{"formula": "triclinic Ge4SeS3", "sg": "No. 2", "case": "substitutional Ru on the Ge site, ordered compound, not a random alloy, Wyckoff site 2i, 3 × S at d_avg = 2.44 Å", "xc": "HSE06", "remark": "a charge may not be stable", "FWHM at 300 K of the luminescence from hole capture by a centre of charge -1 [eV]": 0.37}